DFT results

Q: What does HSE06 give for the (10-10) surface of MgRh3In2 [P-3m1] (11.6 Å film)?
A: The vacuum work function is 4.21 eV.